Simulation summary

At the harmonic transition-state theory on rev-vdW-DF2 level, the dissociation of adsorbed NH$_{3}$ into adsorbed NH$_{2}$ and H on F-precovered Rh(111) (11.9 F atoms per nm²) (periodic surface cell of 1.01 square nanometres) (remark: this method missed its lab check on clean surfaces' barriers; the layer rearranges into a higher form than its reference, and a lower one may exist) shows a base-10 logarithm of the per-site reverse rate constant in s⁻¹ at 300 °C and unit coverages of 9.7. At the harmonic transition-state theory on RPBE//rev-vdW-DF2 level, the reaction Ru(C2H5)Cp(CO)* → Ru(C2H5)(CO)* + (Cp)* on Ru(10-11) (remark: only an estimate, as no saddle converged) shows a base-10 logarithm of the per-site reverse rate constant in s⁻¹ at 300 °C and unit coverages of 9.0. At the harmonic transition-state theory on RPBE//rev-vdW-DF2 level, the reaction SiH3CH3* → SiH2CH3* + H* on Si-terminated C54-TiSi2(111) precovered with 17.6 Ti per nm² (1.36 nm² cell) (remark: the program warned about an electronic state; an adsorbed state may be short-lived) shows a base-10 logarithm of the per-site reverse rate constant in s⁻¹ at 300 °C and unit coverages of 6.9. According to harmonic transition-state theory on r²SCAN+rVV10//rev-vdW-DF2, the reaction SiH$_{2}$Cl$_{2}$* → SiH$_{2}$Cl* + Cl* on Ni/Si-terminated NiSi(111) with 1.9 dmap (1-dimethylamino-2-propoxide) per nm² preadsorbed (1.54 nm² cell, dmap: 1-dimethylamino-2-propoxide) (remark: the same calculation in rev-vdW-DF2 missed its lab check on clean surfaces' barriers; the layer has a lower arrangement that the search missed; the barrier may be too high, as the path starts above the reactants' lowest state; only an estimate, as no saddle converged) has a base-10 logarithm of the per-site reverse rate constant in s⁻¹ at 300 °C and unit coverages of -4.4 and a log10 of the reactive sticking coefficient at 300 °C, neglecting site blocking by the layer of -4.8. At the harmonic transition-state theory on rev-vdW-DF2 level, the surface reaction NH$_{3}$(ads) → NH$_{2}$(ads) + H(ads) on Al/Ni-terminated NiAl(110) initially covered with NH at 6.4 per nm² (periodic surface cell of 0.94 square nanometres) (remark: this method missed its lab check on clean surfaces' barriers) shows a base-10 logarithm of the per-site reverse rate constant in s⁻¹ at 300 °C and unit coverages of 3.8 and a log10 of the reactive sticking coefficient at 300 °C, neglecting site blocking by the layer of -4.9. According to harmonic transition-state theory on RPBE//rev-vdW-DF2, the reaction HCN* → CH* + N* on Si-terminated tetragonal WSi2(112) precovered with 12.1 N per nm² (1.24 nm² cell) (remark: the surface itself rearranges; the layer rearranges into a higher form than its reference, and a lower one may exist; the layer has a lower arrangement that the search missed; the barrier may be too high, as the path starts above the reactants' lowest state; the saddle has no imaginary mode on a rigid slab; counts from the reactant's rearranged layer; the top may be too high, as its layer is in a higher form than the reactant's; may include a further rebuilding of the surface; a lower path, on which other bonds change too, may exist; the barrier may be too low, as DFT didn't follow the whole path) has a base-10 logarithm of the per-site reverse rate constant in s⁻¹ at 300 °C and unit coverages of -4.8. At the harmonic transition-state theory on rev-vdW-DF2 level, the reaction Cu(CH3N(CH2)CH2CH(CH3)O)(dmap)* → Cu(dmap)* + CH3N(CH2)CH2CH(CH3)O* on Al/Cu-terminated θ-CuAl2(101) (dmap: 1-dimethylamino-2-propoxide) (remark: this method missed its lab check on barriers; the surface itself rearranges; no saddle was found on the path) shows a base-10 logarithm of the per-site reverse rate constant in s⁻¹ at 300 °C and unit coverages of 2.9. According to harmonic transition-state theory on r²SCAN+rVV10//rev-vdW-DF2, acac(ads) + HCOOH(ads) → Hacac(ads) + HCOO(ads) on Ir(100) (Hacac: acetylacetone (enol), acac: acetylacetonate) (remark: the same calculation in rev-vdW-DF2 missed its lab check on barriers; the barrier may be too low, as DFT didn't follow the whole path) has a base-10 logarithm of the per-site reverse rate constant in s⁻¹ at 300 °C and unit coverages of 6.5. According to harmonic transition-state theory on RPBE//rev-vdW-DF2, the reaction CH3OH* → CH2OH* + H* on Mo(110) precovered with 8.9 Cl per nm² (1.12 nm² cell) (remark: the layer rearranges into a higher form than its reference, and a lower one may exist) has a base-10 logarithm of the per-site reverse rate constant in s⁻¹ at 300 °C and unit coverages of 11.9 and a log10 of the reactive sticking coefficient at 300 °C, neglecting site blocking by the layer of -24.7. According to harmonic transition-state theory on RPBE//rev-vdW-DF2, the reaction SiH3Cl* → SiH2Cl* + H* on Si-terminated CoSi2(111) precovered with 2.7 Me-amd per nm² (1.49 nm² cell, Me-amd: N,N'-dimethylacetamidinate) (remark: the layer rearranges into a lower form than its reference; the layer has a lower arrangement that the search missed; DFT didn't follow the whole path) has a base-10 logarithm of the per-site reverse rate constant in s⁻¹ at 300 °C and unit coverages of 2.7. At the harmonic transition-state theory on RPBE//rev-vdW-DF2 level, the splitting of an adsorbed N$_{2}$ molecule into 2 N adatoms on Pt(111) shows a base-10 logarithm of the per-site reverse rate constant in s⁻¹ at 300 °C and unit coverages of -7.1 and a log10 of the reactive sticking coefficient at 300 °C of -35.4. At the harmonic transition-state theory on optB88-vdW//rev-vdW-DF2 level, the reaction SiH3Cl* → SiH3* + Cl* on Ru/Si-terminated CsCl-type RuSi(110) precovered with 6.2 CO per nm² (0.97 nm² cell) (remark: the same calculation in rev-vdW-DF2 missed its lab check on clean surfaces' barriers; the surface itself rearranges) shows a base-10 logarithm of the per-site reverse rate constant in s⁻¹ at 300 °C and unit coverages of 4.2. According to harmonic transition-state theory on rev-vdW-DF2, the reaction SiH2I2* → SiH2I* + I* on Co/Si-terminated CoSi(100) precovered with 0.6 iPr-dad per nm² (1.56 nm² cell, iPr-dad: 1,4-diisopropyl-1,4-diazabutadiene) (remark: this method missed its lab check on clean surfaces' barriers) has a base-10 logarithm of the per-site reverse rate constant in s⁻¹ at 300 °C and unit coverages of 5.7 and a log10 of the reactive sticking coefficient at 300 °C, neglecting site blocking by the layer of 0.0. According to harmonic transition-state theory on r²SCAN+rVV10//rev-vdW-DF2, the elementary step Si$_{2}$H$_{6}$(ads) + I(ads) → SiH$_{3}$SiH$_{2}$(ads) + HI(ads) on the Si-terminated (110) surface of Mo$_{5}$Si$_{3}$ (remark: the same calculation in rev-vdW-DF2 missed its lab check on barriers; the path's real top is probably higher; only an estimate, as no saddle converged; a reactant or product has no intact minimum) has a base-10 logarithm of the per-site reverse rate constant in s⁻¹ at 300 °C and unit coverages of 11.5. According to harmonic transition-state theory on rev-vdW-DF2, the dissociation step *CH$_{2}$CC → *CH$_{2}$ + *C2 on the (0001) facet of Ti$_{5}$Si$_{3}$ terminated by both Si and Ti (remark: this method missed its lab check on barriers; the program warned about an electronic state; an adsorbed atom has sunk below the surface) has a base-10 logarithm of the per-site reverse rate constant in s⁻¹ at 300 °C and unit coverages of -12.5. According to harmonic transition-state theory on r²SCAN+rVV10//rev-vdW-DF2, the elementary step Co(PF$_{3}$)$_{4}$* + * → Co(PF$_{3}$)$_{3}$* + PF$_{3}$* on Co(0001) (remark: the same calculation in rev-vdW-DF2 missed its lab check on barriers; a bond is so stretched that an adsorbate may be little more than its pieces; a ligand is bound by another atom than usual; its magnetic state may differ from rev-vdW-DF2's) has a base-10 logarithm of the per-site reverse rate constant in s⁻¹ at 300 °C and unit coverages of -11.2.